{"compound": "SiHCl3(ads) → SiCl3(ads) + H(ads) over Cp-precovered (1.9 per nm²) Ni/Si-terminated NiSi(111)", "system": "lateral cell area: 1.54 nm²", "method": "rev-vdW-DF2", "remark": "the saddle is mainly another motion than the bond's breaking", "Si-H separation at the saddle point for the dissociating bond [angstrom]": 1.55, "imaginary frequency of the transition state (magnitude, rigid slab) [cm-1]": 79, "q_ads(TS), net Bader charge [e]": -0.13, "zero-point energy correction to the forward activation energy [eV]": -0.02}
{"compound": "SiCl3–H bond-breaking step SiHCl3* → SiCl3* + H* on Si-terminated Mo3Si(110) with 3.0 CO nm⁻² preadsorbed", "system": "lateral cell area: 1.35 nm²", "method": "rev-vdW-DF2", "Si-H separation at the saddle point for the dissociating bond [angstrom]": 1.58, "imaginary frequency of the transition state (magnitude, rigid slab) [cm-1]": 69, "q_ads(TS), net Bader charge [e]": -0.11, "zero-point energy correction to the forward activation energy [eV]": -0.02}
{"compound": "SiH3Cl* → SiH2Cl* + H* on the Si-terminated tetragonal MoSi2(112) surface with 4.0 N(CH3)2/nm² preadsorbed", "system": "lateral cell area: 1.24 nm²", "method": "rev-vdW-DF2", "Si-H separation at the saddle point for the dissociating bond [angstrom]": 1.66, "imaginary frequency of the transition state (magnitude, rigid slab) [cm-1]": 201, "q_ads(TS), net Bader charge [e]": -0.31, "zero-point energy correction to the forward activation energy [eV]": -0.09}